[DFT-HSE06] Ga4Al2P3As3 in Pm, Sn_Al defect (next to 2 As and 2 P), 1 in 4: theoretical largest gap near EF = 1.252 eV, theoretical energy gap between occupied and unoccupied states = 0.000 eV
[DFT-HSE06] Cs2As3 in Fmmm: theoretical largest gap near EF = 0.996 eV, theoretical energy gap between occupied and unoccupied states = 0.996 eV
[DFT-r2SCAN] Cd2HgSeTe2 in Cmc2_1, P_Se defect, 1 in 6: theoretical largest gap near EF = 0.608 eV, theoretical energy gap between occupied and unoccupied states = 0.000 eV
[DFT-HSE06] MgHg2Zn5S8 in P3m1, Sb substituting for Zn (site 4 of 5), 1 in 15: theoretical largest gap near EF = 0.884 eV, theoretical energy gap between occupied and unoccupied states = 0.783 eV, total magnetic moment per cell = 1 Bohr magnetons, maximum spin magnetic moment on a single atom = 0.345 Bohr magnetons